When the barium calcium titanium oxide BaCaTi$_{2}$O$_{6}$ (#225) is calculated with DFT (PBEsol), the lowest optical phonon at the zone centre (negative if imaginary) is -144.0 cm⁻¹.
When Cd$_{5}$HgS$_{2}$Se$_{4}$ (#156) (biaxial ε$_{∥}$ = +1.6%, (0001) plane) is calculated with DFT-LDA, the volume is 26.8 Å³/atom.
We ran DFT (PBEsol) on Mn$_{3}$FePt$_{12}$ intermetallic (#123) and found that its net magnetic moment is 1.06 μB/atom.
We ran MACE-MPA-0 (machine-learned potential) on Pb2SSe (P21/m) (+1.2% uniaxial strain along [001]) and found that its volume is 28.8 Å³/atom.
When In4ISe2S (Cm) is calculated with PET-MAD-S 1.6 (machine-learned potential), the volume is 30.7 Å³/atom.
When AgBiPCl (#31) (uniaxial strain ε = -1.5% along [100]) is calculated with DFT (PBE), the theoretical band gap is 0.54 eV.
When HfSi$_{5}$N$_{8}$ (#6) is calculated with DFT (PBE), the volume is 11.6 Å³/atom.
When the iron nickel oxide FeNiO$_{2}$ (#12) is calculated with DFT (PBE), the largest spin moment on one atom is 3.402 μB.
We ran DFT (PBEsol) on CaCl2-type CaBr2 (Pnnm) (+1.2% biaxial strain in the (100) plane) and found that its hole mass (harmonic mean over directions) is 0.839 m_e, its energy relative to the unstrained cell is 0.806 meV/atom and its mean in-plane stress, positive in tension is 0.376 GPa.
We ran DFT (PBE) on In$_{3}$Al$_{4}$P$_{3}$As$_{4}$ (#160) (external pressure of 4.5 GPa) and found that its theoretical band gap is 0.80 eV.
We ran MACE-MPA-0 (machine-learned potential) on Nb$_{2}$RuCo intermetallic (#123) (remark: not the ground state) and found that its lowest optical phonon at the zone centre (negative if imaginary) is -25.80 cm⁻¹.
Experimentally, Hf0.5Zr0.5O2 (alloy) has a static permittivity of 61 (10 nm film, 1 kHz, zero bias, oxygen-deficient (0.1 s ozone dose), mixed orthorhombic/tetragonal, small-signal capacitance). When ordered Hf$_{0.5}$Zr$_{0.5}$O$_{2}$ (#65) (biaxial ε$_{∥}$ = -3%, (001) plane) is calculated with DFT (PBEsol), the static dielectric constant is 30.9.
When δ-VN is calculated with RPBE, the density of states within about 0.2 eV of the Fermi level is 0.884 states/eV per atom and the mean Fermi velocity is 4.129 10⁵ m/s.
We ran DFT (PBEsol) on BAl$_{2}$N$_{3}$ (#156) (external pressure of 12 GPa) and found that its lattice constant a is 2.889 Å, its lattice constant c is 7.108 Å, its density is 3.451 g/cm³, its mean distance to the nearest neighbour is 1.698 Å, its shortest distance from N to its first shell of neighbours is 1.506 Å and its longest distance from N to its first shell of neighbours is 1.856 Å.
When NaAgO (F-43m) is calculated with AM05 (remark: doubtful: it includes the strain energy of another functional's geometry), the energy relative to the I4/mmm structure is 325.5 meV/atom.
When KBiGe$_{2}$P$_{4}$ (#82) is calculated with PET-OMat-S (machine-learned potential) (remark: without LO-TO splitting), the highest zone-center phonon frequency is 378 cm-1.
When wurtzite AlP (at the lattice parameters of GaP) is calculated with DFT (PBEsol), the hole mass (harmonic mean over directions) is 0.425 m_e.
We ran Stillinger-Weber (force field) on ordered Hg$_{0.125}$Zn$_{0.875}$Te (#6) (biaxial ε$_{∥}$ = +1.5%, (010) plane) and found that its energy relative to the unstrained cell is 3.279 meV/atom and its mean in-plane stress, positive in tension is 1.201 GPa.
We ran DFT (r2SCAN) on Li$_{2}$MgGeO$_{4}$ (#12) (remark: doubtful: it includes the strain energy of another functional's geometry) and found that its formation energy is -2.37 eV/atom.
When CoCu intermetallic (#194) is calculated with AM05, the density of states within about 0.2 eV of the Fermi level is 1.011 states/eV per atom, the mean Fermi velocity is 3.125 10⁵ m/s, the spin polarisation near the Fermi level is -65.81 % and the largest spin moment on one atom is 1.527 μB.
We ran GFN1-xTB (tight binding) on the ruthenium cobalt nickel silicide RuCo$_{2}$NiSi$_{8}$ (#160) (external pressure of 7.5 GPa) and found that its volume is 13.9 Å³/atom.
When ScPb$_{2}$AsO$_{6}$ (#123) is calculated with DFT (PBEsol), the volume is 12.4 Å³/atom.
We ran DFT (PBE) on the hafnium oxide HfO$_{2}$ (#137) (biaxial ε$_{∥}$ = -1%, (001) plane) and found that its energy relative to the unstrained cell is 3.946 meV/atom and its mean in-plane stress, positive in tension is -5.932 GPa.
When ThCr2Si2-type BaNi$_{2}$As$_{2}$ is calculated with DFT (PBE), the density of states within about 0.2 eV of the Fermi level is 0.749 states/eV per atom.